Simulation summary

Compound, Case, Functional, Remark, (+1/0) charge transition level above the VBM at +2% biaxial strain in the (001) plane [eV]
4H-CSi, "complex formed by a F-on-C substitution and a Si-on-C antisite, in its lowest form at each charge", HSE06, it may have changed its form; not checked against measurements, 2.794